| formula | symmetry | system | functional | result | measured |
|---|---|---|---|---|---|
| technetium tribromide | Pmmn, No. 59 | - | r²SCAN+rVV10 | ρ 5.14 g/cm³; energy above the convex hull of competing phases 31 meV atom⁻¹; atomisation energy per atom 3.27 eV per atom | - |
| CaCo2O4 | Pnma | - | r²SCAN+U | ρ 5.64 g/cm³; energy above the convex hull of competing phases 39 meV atom⁻¹ | - |
| LiCuO2 | Fd-3m, No. 227 | - | r²SCAN+rVV10 | ρ 5.03 g/cm³; atomisation energy per atom 4.16 eV per atom | - |
| Li4GeO3(O2) | Pm, No. 6 | - | r2SCAN | ρ 3.57 g/cm³; energy above the convex hull of competing phases 114 meV atom⁻¹; atomisation energy per atom 4.26 eV per atom | - |
| Chevrel-phase lanthanum molybdenum sulfide | - | - | PBE | ρ 5.71 g/cm³; energy above the convex hull of competing phases -25 meV atom⁻¹; atomisation energy per atom 5.41 eV per atom; D(E_F) 0.45 per eV per atom | - |
| CrB-type strontium monogermanide | Cmcm, No. 63 | - | r2SCAN | ρ 4.62 g/cm³; energy above the convex hull of competing phases -48 meV atom⁻¹; atomisation energy per atom 3.56 eV per atom; D(E_F) 0.26 per eV per atom | - |
| N4S4F4 | P-421c, No. 114 | - | r²SCAN+D4 | ρ 2.49 g/cm³; energy above the convex hull of competing phases 403 meV atom⁻¹ | density = 2.326 g/cm³ (tetragonal, 293 K) |
| NaLiBi2O6 | R3, No. 146 | - | r2SCAN | ρ 7.24 g/cm³; energy above the convex hull of competing phases 44 meV atom⁻¹; atomisation energy per atom 3.69 eV per atom | - |
| Si2N2ICl | Pc, No. 7 | - | PBE | ρ 3.11 g/cm³; energy above the convex hull of competing phases 31 meV atom⁻¹; atomisation energy per atom 4.68 eV per atom | - |
| Bi2Te3 | R-3m | - | PBE | ρ 7.20 g/cm³; energy above the convex hull of competing phases -61 meV atom⁻¹; atomisation energy per atom 2.70 eV per atom | density = 7.86 g/cm³ (trigonal), cohesive energy = 2.34 eV per atom (heats of formation) |
| TlNi2Se2 | I4/mmm, No. 139 | without spin polarization | r²SCAN+rVV10 | ρ 8.15 g/cm³; atomisation energy per atom 3.81 eV per atom; D(E_F) 0.888 per eV per atom | - |
| bismuth oxyselenide | C2/m, No. 12 | - | r²SCAN+D4 | ρ 8.34 g/cm³; energy above the convex hull of competing phases 98 meV atom⁻¹ | - |
| Na3Cu7S7 | R3m, No. 160 | - | r2SCAN | ρ 4.24 g/cm³; energy above the convex hull of competing phases 5 meV atom⁻¹; atomisation energy per atom 3.61 eV per atom; D(E_F) 0.65 per eV per atom | - |
| cubic sodium perchlorate | F-43m, No. 216 | - | r2SCAN | ρ 2.10 g/cm³; energy above the convex hull of competing phases 204 meV atom⁻¹; atomisation energy per atom 2.80 eV per atom | NaClO4 (Cmcm): cohesive energy = 2.818 eV per atom; NaClO4 (phase not stated): density = 2.499 g/cm³ (orthorhombic) |
| K2UO4 | I4/mmm | - | r2SCAN | ρ 5.08 g/cm³; energy above the convex hull of competing phases -65 meV atom⁻¹; atomisation energy per atom 5.50 eV per atom | - |
| NaCrPO4 | C2/c, No. 15 | - | r²SCAN+U+rVV10 | ρ 3.52 g/cm³ | - |
| Cs2SrBr2Cl2 | I4/mmm | - | r2SCAN | ρ 3.34 g/cm³; energy above the convex hull of competing phases -3 meV atom⁻¹; atomisation energy per atom 3.59 eV per atom | - |
| Na3Ni2CoO6 | C2/m, No. 12 | - | r²SCAN+U | ρ 4.79 g/cm³; energy above the convex hull of competing phases 34 meV atom⁻¹ | - |
| BaPtSi3 | I4mm | - | r²SCAN+rVV10 | ρ 7.09 g/cm³; energy above the convex hull of competing phases -24 meV atom⁻¹; atomisation energy per atom 5.22 eV per atom; D(E_F) 0.33 per eV per atom | - |
| YCu2BS4 | I-42m, No. 121 | - | PBE | ρ 4.44 g/cm³; energy above the convex hull of competing phases 50 meV atom⁻¹; atomisation energy per atom 4.54 eV per atom | - |
| pyrochlore Lu2V2O7 | Fd-3m | - | r²SCAN+U | ρ 7.71 g/cm³ | - |
| ScTc2Si | Cmcm, No. 63 | - | r2SCAN | ρ 7.24 g/cm³; atomisation energy per atom 5.82 eV per atom; D(E_F) 0.97 per eV per atom | - |
| molybdenum triiodide | P63/mcm, No. 193 | - | r²SCAN+rVV10 | ρ 5.48 g/cm³; atomisation energy per atom 2.96 eV per atom | - |
| NaBeH3 | Pnma, No. 62 | - | r2SCAN | ρ 1.14 g/cm³; atomisation energy per atom 2.63 eV per atom | - |